First-principles data

| compound | space group | theory | result |
|---|---|---|---|
| Cs₂TiSeS₂ | Cmcm | HSE06 | theoretical min. direct gap 2.18 eV; theoretical energy gap including spin-orbit interaction 2.18 eV |
| La₂Rh₄Zn₃ intermetallic | Cmce | r²SCAN | L* value 79; redness (a*) -1; colour coordinate b* 2; CIELAB chroma 2 |